With DFT (PBEsol), we obtain for Mn2PtNi in Cmmm a cell length a of 5.620 angstrom, a length of lattice vector b of 6.658 angstrom, a lattice parameter c of 2.841 angstrom, a density of 11.36 g cm⁻³, a mean NN distance of 2.600 angstrom and an average distance d_avg from Mn to the 12 nearest atoms of 2.675 angstrom.